Simulation summary

1. wurtzite CoO(0001) with 5.7 bridging OH per nm² (a model of cobalt's native oxide) versus amorphous SiO2 with 4.1 OH per nm², initial uptake of HfCl4 with no inhibitor, precursor pressure at the surface 10 Pa: transition-state theory on r2SCAN+rVV10 (no better than guessing on published processes) (remark: this method missed its lab check on sticking probabilities; first steps on ideal surfaces, not a film's selectivity; one patch of a glass that a learned potential made; the slab has a lower form; this approach missed its lab check on selectivity; uptake on oxidised Co may be too high) log10 of the uptake rate on oxidised Co over that on SiO2 at 150 °C 0.0, log10 of the uptake rate on oxidised Co over that on SiO2 at 250 °C 0.0, log10 of the uptake rate on oxidised Co over that on SiO2 at 350 °C 0.0